Computed values

We ran r²SCAN on Sn (I4_1/amd) (β-Sn-type lattice, uniaxial tension in the [100] direction, transverse and shear stresses relaxed) (remark: past the peak, where the crystal may have given way) and found that its lateral strain ε_lat normal to the plane containing the load axis and [010] at 5% longitudinal tensile strain is 1.5 %.

When solid Ti2(iPr-amd)2Cl6 (molecular crystal, space group P21/c, 2 formula units per primitive cell) is calculated with PBE0-D4//rev-vdW-DF2 (remark: the same calculation in rev-vdW-DF2 missed its lab check on differences between like compounds; melting and decomposition are ignored; this method overstates metal-organics' vapor pressures, on average over tenfold), the base-10 logarithm of the vapor pressure in Pa at 25 °C is 0.2, the base-10 logarithm of the vapor pressure in Pa at 75 °C is 2.7, the base-10 logarithm of the vapor pressure in Pa at 125 °C is 4.5, the base-10 logarithm of the vapor pressure in Pa at 175 °C is 6.0 and the T_sub(P_vap = 1 Torr) is 336 K.

We ran ωB97M-V/C-PCM//B3LYP-D4 on Ge–Ge bond scission in the Ge model cluster Ge(GeH3)(OH)2–GeH3 by F⁻(aq) (1 extra explicit H2O, 1 M etchant, associative mechanism) (remark: this method missed its lab check; with so few waters the separated reactants lie too high, so the etchant seems too reactive) and found that its Gibbs free energy of association of the separated reactants into the reactant complex at 25 °C is -7.9 kJ/mol, its Gibbs free energy of the first transition state (Ge-F bond formation) relative to the separated reactants at 25 °C is 11.2 kJ/mol, its free-energy difference at 25 °C (first intermediate, an adduct, minus separated reactants) is -0.4 kJ/mol, its free energy of the Ge–Ge cleavage transition state TS2 at 25 °C relative to the reactants at infinite separation is 51.2 kJ/mol, its Gibbs free energy change at 25 °C from the separated reactants to the second intermediate, with the bond broken and a new group bonded to the central atom is 47.2 kJ/mol and its free energy of the H-transfer transition state TS3 relative to the isolated reactants at 25 °C is 70.6 kJ/mol.

When substitutional Mg on Al sites at the Σ5 (310)[001] STGB in L1₂ Al3Sc (with 1.89 solute atoms per square nanometre) is calculated with LAK + Landauer transport (remark: the same calculation in r2SCAN missed its lab check on pure metals' clean boundaries; may not be converged), the solute-induced increase in specific grain boundary resistance is 0.010 fΩ m², the specific resistance is 1.82 fΩ m², the ⟨R⟩, average electron reflection probability is 51.2 % and the ballistic Landauer conductance per unit area is 0.2818 ×10¹⁵ S/m².

We ran r²SCAN+rVV10 on r²SCAN geometries on a single Ir interstitial in H-free a-SiOC containing 9% C (defect charge -1, E_F at mid-gap, mean over cells (lowest-energy site in each)) (remark: not checked against measurements; the glass is a bond-switching model; the glass settled further in some cells) and found that its heat of solution relative to bulk Ir is 3.90 eV and its insertion energy relative to an isolated Ir atom is -3.67 eV.

We ran LAK on r²SCAN geometries on InAs (F-43m) with Ga on 3.12% of the In sites (5.6×10²⁰ cm⁻³) (periodic array of neutral dopants, at the undoped r2SCAN+rVV10 lattice, no spin-orbit coupling) (remark: not checked against measurements) and found that its number of itinerant carriers in the host bands per dopant is 0.00.

When the reaction Ge-S + HCl → Ge-Cl + H-S of one molecule with one Ge-S bond in amorphous GeS2 (at one 2.14 Å bond picked for a low product, with the attacked Ge bonded to 3 S, and the leaving S to 2 Ge at an angle of 104° to the bond) is calculated with PBE0-D3(BJ) on r²SCAN+rVV10 geometries (remark: a learned potential made the glass), the computed gamma-point energy gap of the simulation cell before exposure to the molecule is 2.79 eV.

We ran DD-RSH-CAM on the point defect Au(i) in ordered InAs0.25P0.75 (P-43m) (alloy with an ordered atomic arrangement) and found that its d_NN(Au–P) at q = +1 is 2.48 Å.